At the r2SCAN+rVV10 level, the etch step (*Si)(*SiH)SiI2 + I(g) → (*SiH)SiI3 + *Si• (I• breaking the Si-Si back bond; once the site has reacted with 1 HI) on Si(110), with one H on each top Si atom (1.25 nm² cell) (remark: not checked against measurements; without the halogen atom's spin-orbit coupling) shows an energy of adsorption before the reaction step (negative if bound) of -0.58 eV and a ΔE_rxn (separated reactants → product) of -2.36 eV. According to r2SCAN+rVV10, SrZrO3 (perovskite, 8 f.u. cell, 1 Ta in place of Zr, 1 N in place of O) (most stable of the configurations tested, unstressed, P1 space group) (remark: not checked against measurements) has an ECoN(Zr) of 6, a greatest distance of any Zr atom from its ideal site of 0.03 Å, an average bond length at the Ta sites of 2.012 Å, a shortest Ta–X bond (X = any bonded atom) of 1.894 Å, an ECoN(Ta) of 5.7 and a greatest distance of any Ta atom from its ideal site of 0.12 Å. At the PBEsol on r2SCAN+rVV10 geometries level, a Pca2_1 Hf0.5Zr0.5O2 (111) slab in vacuum (6 cation layers) (polar axis c, Hf and Zr in alternate planes, with 1 × (OH⁻ added on the positive face and H⁺ added on the negative face), doped with 1 La for Hf and 1 interstitial H per 45 Å² cell, dopants in the outermost cation layer at the polarization's negative face) (remark: not checked against measurements; sensitive to the arrangement of H) shows a Δ[E_vac(+P face) − E_vac(−P face)] on doping of 0.97 eV. At the RPBE//rev-vdW-DF2 level, CH3CH2CHC(ads) → CH3CHCHC(ads) + H(ads) on Al/Cu-terminated θ-CuAl2(101) shows a forward barrier Ea,fwd, referenced to the adsorbed reactant of 1.13 eV. According to r2SCAN meta-GGA, an O atom (bonded to 3 In and 1 Zn; to 4 In without the defect; 3.21 Å from the defect) at interstitial H (charge +1; as a hydroxyl; nearest metals In at 2.7 Å, Zn at 2.7 Å, In at 2.8 Å, In at 2.9 Å and In at 3.2 Å) in amorphous indium-zinc oxide (5:1 In:Zn) (remark: such values missed their lab check; a learned potential made the glass; includes a lasting rearrangement of the glass) has a C_Q(¹⁷O) of 3.52 MHz and an asymmetry parameter η of the electric field gradient tensor of 0.32. At the ωB97M-V//r2SCAN+rVV10 level, F2 on fluorinated anatase-phase TiO2(101) with terminal and bridging F densities of 5.2 and 5.2 nm⁻² (coverage 0.86 per nm², reacted: split into 2 × F (on Ti), 1 F-F bond opened) (remark: not checked against measurements; other products may be lower) shows a reactive adsorption energy from the gas (negative if exothermic) of 0.33 eV. At the RPBE on rescaled r2SCAN geometries level, an excess hydrogen atom in a-Ru70Ta30 (single cell, highest saddle of the easiest percolating path, neighbours Ru 1.68, Ta 1.93, Ta 1.94 Å, no ZPE) (remark: the same calculation in r2SCAN missed its lab check on diffusion barriers; for H in metallic glasses such barriers are mostly above the measured ones; a learned potential made the glass) shows a per-atom permeation barrier relative to gaseous H2 of 0.53 eV and a diffusion activation energy ED of 0.48 eV. At the r2SCAN meta-GGA level, an O atom (bonded to 1 In and 2 Ga; 2.90 Å from the defect) at an O vacancy with one H 2.7 Å away (charge -1; as H on metal; the missing O was bonded to 2 In and 1 Zn; the metals nearest to the vacant site are Zn at 1.7 Å, In at 1.7 Å, In at 2.3 Å, Zn at 3.2 Å and In at 3.3 Å) in amorphous InGaZnO4 of low density (5.53 g/cm³) (remark: not checked against measurements; a learned potential made the glass; metals trap two of the electrons, and in HSE06 such forms are almost never as stable as charge +1; without the cell's charged background, about 0.2 eV higher per unit of positive charge; with the core hole its sign may differ) shows an initial-state chemical shift of the O 1s binding energy from its mean in the defect-free film of 0.45 eV and an initial-state O 1s core-level binding energy shift relative to the same atom in the defect-free structure of -0.07 eV. According to r2SCAN + harmonic transition-state theory, O diffusing interstitially in W2C in P-31m, No. 162 (fast-diffusion direction, parallel to the (001) plane) (remark: not checked against measurements; most of the impurity would be trapped at vacancies, so a measured diffusivity would be lower) has a base-10 logarithm of the diffusivity D (m²/s) at 100 °C of -20.8, a base-10 logarithm of the diffusivity D (m²/s) at 400 °C of -14.6, a base-10 logarithm of the diffusivity D (m²/s) at 800 °C of -11.6, an activation energy for diffusion from the Arrhenius slope at 400 °C of 1.05 eV and a log10 D0 (D0 in m²/s, T = 400 °C) of -6.7. According to harmonic transition-state theory on RPBE//rev-vdW-DF2, the breakup of adsorbed SiOC(CF3)(CHC(CF3)(O)) into surface-bound hfac and one Si adatom on the iridium (100) surface (hfac: hexafluoroacetylacetonate) has a base-10 logarithm of the forward reaction rate constant in s⁻¹ at 200 °C of 5.3, a base-10 logarithm of the forward reaction rate constant in s⁻¹ at 300 °C of 6.6, a base-10 logarithm of the forward reaction rate constant in s⁻¹ at 400 °C of 7.6 and a 300 °C reverse rate constant per site at unit coverages, log10(k/s⁻¹) of 4.4. According to RPBE, tantalum atom replacing aluminum at the Σ3 [1-10](111) symmetric tilt grain boundary in RuAl of CsCl type (0.62 nm² per solute atom) (remark: not checked against measurements; the fracture surfaces are metastable) has a Rice-Wang ΔW_sep per solute, most favorable free-surface site on either side of the fracture (< 0 embrittling) of -0.62 eV. According to ωB97X-D3(BJ), the TS of the protolysis Sn(CH3)4(g) + CH3C(O)OH(g) → Sn(CH3C(O)O)(CH3)3(g) + CH4(g) (on the singlet surface) has a forming H–C bond length of 1.34 Å and a Mayer bond order of the incipient H···C bond of 0.50. At the HISS level, interstitial H near the HfO2/GaAs(110) interface (1.7 Å into the amorphous HfO2 from interface 2, the lower (110) face of GaAs against HfO2, bonded to 1 O at charge +1, bonded to 1 Ga + 1 Hf at charge -1, Fermi level at the VBM of GaAs, against H2 molecules) (remark: one site in one model; not checked against measurements) shows a formation energy of the defect with charge q = +1 of -0.81 eV. At the LAK on r2SCAN geometries level, an O atom (bonded to 1 In and 2 Zn; to 1 In and 3 Zn without the defect; 3.12 Å from the defect) at an O vacancy holding one H (charge -1; as H on metal; the missing O was bonded to 2 In and 2 Zn; nearest metals In at 1.4 Å, In at 2.3 Å, Zn at 2.4 Å, Zn at 3.1 Å and Zn at 3.1 Å) in a-InGaZnO (In:Ga:Zn = 2:1:3) (remark: such values missed their lab check; a learned potential made the glass; it may ionize in a larger cell; metals trap two of the electrons, and in HSE06 such forms are almost never as stable as charge +1) shows a C_Q(¹⁷O) of 4.49 MHz. According to rev-vdW-DF2, the band of the bend of OH bonded to Si (mixed with the Si-O stretch of OH bonded to Si; motion of the slab's own bonds; one mode per cell) at the reacting site before the step O-H* + MoO2Cl2 → O-MoO2Cl* + HCl on Si0.5Ge0.5(100), with OH on each dimer's Si and H on its Ge, on alternate sides of the row (1.2 nm² cell) (remark: one random arrangement of the alloy) has a harmonic vibrational wavenumber ν̃ of 858 cm-1. At the PBEsol on HSE06 geometries level, the O-Si pair (O_{i}–Si_{Hf}) in HfO2 in Pca21, No. 29 (charge -1, spin 1/2, about C1 symmetry, nucleus: Si with 6 O at 1.75 to 2.00 Å, part of the defect, 1.76 Å from the atom with the most spin) (remark: this charge is never the stable one; the electron may be partly the host's own) shows a net unpaired spin inside the atomic Voronoi polyhedron of 0.000 electrons. According to harmonic transition-state theory on RPBE//rev-vdW-DF2, the reaction MoCl4* + H* → MoCl3* + HCl* on Mo(321) precovered with 10.8 H per nm² (1.11 nm² cell) (remark: an adsorbed state may be short-lived; it may split as it lands; the layer rearranges into a higher form than its reference, and a lower one may exist; only an estimate, as no saddle converged; may be too fast, as any rise to the separated fragments isn't counted) has a log10 of the site-normalized forward rate constant in s⁻¹ at unit coverages, 200 °C of -4.6, a log10 of the site-normalized forward rate constant in s⁻¹ at unit coverages, 300 °C of -1.2 and a log10 of the site-normalized forward rate constant in s⁻¹ at unit coverages, 400 °C of 1.2. At the rev-vdW-DF2 level, the reaction Hf(CH3)* → Hf(CH2)* + H* on Si-terminated HfSi(210) (axes b < c < a) (remark: this method missed its lab check) shows a forward barrier Ea,fwd, referenced to the adsorbed reactant of 1.04 eV. At the r2SCAN meta-GGA level, Pd on Zr's site in ZrSi2 in Cmcm shows a Bader charge on Pd of -0.82 e, a μ(Pd) of 0 μB, a relaxation volume ΔV_rel of 0.5 Å^3 and a shortest Pd-Si interatomic distance of 2.31 Å. At the LAK ΔSCF on r2SCAN geometries level, an In atom (with a share of the trapped electrons; neighbours O at 2.05, 2.14, 2.26 and 2.26 Å; nearest metal In at 3.01 Å; 1.89 Å from the defect) at an O vacancy (charge 0; the missing O was bonded to 3 In; nearest metals In at 1.7 Å, In at 1.9 Å, In at 2.0 Å, In at 3.6 Å and Zn at 3.7 Å) in a-InGaZnO (In:Ga:Zn = 3:1:1) (remark: not checked against measurements; a learned potential made the glass) shows a ΔBE(In 3d) relative to the In mean in the defect-free film of -0.07 eV. At the r2SCAN meta-GGA level, the (10-16) twinning boundary in the WC-type phase of TaN (remark: not checked against measurements) shows an EGB of 2.671 J/m^2. According to r2SCAN on HSE06 geometries, Be on Al's site next to Zr on Al's site in wurtzite AlN in P63mc (charge +1, spin 1/2, about C1 symmetry, nucleus: N with 3 Al at 1.88 to 1.89 Å, with the most spin) (remark: in a test radical the isotropic part was over 25% off the all-electron value) has a ¹⁴N isotropic hyperfine coupling constant of 43.3 MHz and a nitrogen-14 anisotropic hyperfine parameter (A∥ − a)/2 of 34.4 MHz. According to RPBE//rev-vdW-DF2, the reaction Ru(CH3)Cp(CO)2* → Ru(CH3)Cp(CO)* + CO* on Ru(0001) precovered with 10.1 O per nm² (lateral cell area: 1.59 nm²) (remark: the reactant is unbound in this method, so this means little) has a forward barrier Ea,fwd, referenced to the adsorbed reactant of 0.20 eV. At the DFT (PBEsol) level, the stack of fcc aluminum (111) topped by B20-phase CoSi (001) (bottom-up sequence, lattice matching 15:5 (surface cells), largest strain 3%, in-plane rotation of close-packed rows 3° per successive crystal) (remark: the same calculation in r2SCAN missed its lab check; an idealized interface) shows a Wad (CoSi on Al) of 2.53 J/m^2. According to ωB97X-D3(BJ), the reactant complex of the gas-phase reaction Ru(C2H5)Cp(CO)2 + Si(OH)(OSiH3)3 → Ru(OSi(OSiH3)3)Cp(CO)2 + C2H6 (singlet; second reactant: a molecular model of a lone silanol; surface modeled: silica) has a Ru–C separation for the bond that undergoes scission in the reaction of 2.14 Å, a Mayer bond order of the Ru–C bond broken in the reaction of 0.90, a H–O separation for the bond that undergoes scission in the reaction of 0.97 Å, a Mayer bond order of the H–O bond broken in the reaction of 0.88, a Ru–O distance (bond formed in the reaction) of 3.81 Å and a MBO of the Ru–O bond that forms in the reaction of 0.00. According to r2SCAN+rVV10//rev-vdW-DF2, the reaction Ti(N(CH3)2)3(Cp)* → Ti(N(CH3)2)2(Cp)* + N(CH3)2* on Si-terminated C54-TiSi2(111) precovered with 13.2 H per nm² (lateral cell area: 1.82 nm²) (remark: the same calculation in rev-vdW-DF2 missed its lab check on clean surfaces' barriers; the surface itself rearranges; the layer rearranges into a lower form than its reference; counts from the reactant's rearranged layer; the top may be too high, as its layer is in a higher form than the reactant's; the search may have missed a lower arrangement of the layer; may include a further rebuilding of the surface) has a forward barrier Ea,fwd, referenced to the adsorbed reactant of 0.93 eV. At the transition-state theory on HSE06-D3(BJ)//r2SCAN+rVV10 level, the ligand transfer F* + Al(C2H5)3 → C2H5* + AlF(C2H5)2, which hands C2H5 to a top Si atom (originally bonded to 3 O and 1 F) on non-crystalline SiO2 with 4.1 F atoms per square nanometre (A = 1.45 nm² per surface cell) (remark: r2SCAN+rVV10 missed its lab check on barriers; a higher saddle may lie on the way; one patch of a glass that a learned potential made; the surface is metastable, as it has a lower form) shows a log10 of the first-order rate constant in s⁻¹ for reaction of the adsorbed reactant at 150 °C of 0.5, a log10 of the first-order rate constant in s⁻¹ for reaction of the adsorbed reactant at 250 °C of 2.7 and a log10 of the first-order rate constant in s⁻¹ for reaction of the adsorbed reactant at 350 °C of 4.2. According to r2SCAN+rVV10, a C atom (in a molecule with no bond to the surface; bonded to H, O and C) of intact adsorbed butanal on hydroxyl-terminated α-Al2O3(0001) at a bridging OH coverage of 15.3 nm⁻² (areal coverage of 0.73 per square nanometer) has a C-H bond distance of 1.11 Å, a C-O bond distance of 1.22 Å, a bonded C–C distance of 1.49 Å and a height z (z = 0 at the top heavy atom of the adsorbate-free surface) of 2.6 Å. According to ωB97M-V without VV10//ωB97X-D3(BJ), gaseous Si(OMe)3(acac) (name: (acetylacetonato)trimethoxysilane) has a μ_tot of 4.74 D. According to r2SCAN meta-GGA, an O atom (bonded to 2 Ga and 1 Zn; 2.32 Å from the defect) at interstitial H (charge -1; as a hydroxyl; nearest metals Ga at 2.4 Å, Ga at 2.5 Å, Zn at 2.8 Å, Ga at 2.9 Å and Ga at 3.0 Å) in amorphous gallium-zinc oxide (5:1 Ga:Zn) (remark: such values missed their lab check; a learned potential made the glass; metals trap two of the electrons; includes a lasting rearrangement of the glass) has a C_Q(¹⁷O) of 4.55 MHz and an asymmetry parameter η of the electric field gradient tensor of 0.10. At the r2SCAN+rVV10//rev-vdW-DF2 level, the reaction Al(iPr-amd)Cl* → Al(iPr-amd)* + Cl* on Al-terminated Ni2Al3(10-11) (iPr-amd: N,N'-diisopropylacetamidinate) (remark: the same calculation in rev-vdW-DF2 missed its lab check) shows a forward barrier Ea,fwd, referenced to the adsorbed reactant of 1.10 eV. At the r2SCAN+rVV10 level, the etch step (*Ge)(*GeH)2Ge• + CCl4(g) → (*Ge)(*GeH)2GeCl + CCl3(g) (the dangling bond taking Cl from CCl4) on slab of Ge(110) whose top-layer atoms are each capped with one H (1.36 nm² slab model) shows a new Ge-Cl bond length in the product of 2.21 Å.